First-principles data

Formula & Space group & Functional & Result \\
\hline
Sr6C & P-1 & r2SCAN & enthalpy of formation -0.06 eV per atom \\
tin(II) chloride phosphate & Cmcm, #63 & r2SCAN+rVV10 & magnetization M 0.00 μB/atom \\
Sr₄SnTe₅ & I4, #79 & r2SCAN+rVV10 & calculated direct band gap 1.97 eV \\
CoAl₂S₄ & I-4, #82 & r2SCAN+rVV10 & enthalpy of formation -1.03 eV per atom \\